{"formula": "transition state of the gas-phase protolysis NiCp(NO) + N2H4 → Ni(NH2NH)(NO) + CpH", "case": "along the singlet reaction coordinate", "xc": "ωB97X-D3(BJ)", "remark": "spin-contaminated", "interatomic distance R(Ni-C) of the cleaving bond [angstrom]": 2.19, "breaking-bond Ni-C MBO": 0.67, "interatomic distance R(H-N) of the cleaving bond [angstrom]": 1.57, "breaking-bond H-N MBO": 0.24, "Ni···N separation in the nascent bond [angstrom]": 1.89, "MBO(Ni···N) for the bond being formed": 0.73}